Simulation summary

When orthorhombic BaCr2Te4 [Pnma, No. 62] is calculated with r2SCAN+rVV10, the V/N is 29.2 Å³ per atom.
When SiSO4 [C2] is calculated with r2SCAN+rVV10, the V/N is 16.2 Å³ per atom.
We ran r2SCAN on ScNiSi3 [Cmmm] and found that its V/N is 15.1 Å³ per atom.
When Zn2V3O8 [P43212] is calculated with HSE06, the V/N is 11.1 Å³ per atom.